DFT results

Task: estimate the r2SCAN result for LaCrAsO (100) (space group P4/nmm) (top layer LaCrAsO, then LaCrAsO).
Answer: work function 3.45 eV

Task: estimate the r2SCAN result for IrO₃ (101̄1) (space group P6₃22) (top layer O, then O, O and Ir).
Answer: work function 7.29 eV